Calculated properties

Hf3TiO2 [C2/m]
functional: r2SCAN meta-GGA
mean distance between the titanium site and the 3 closest atoms: 2.195 Å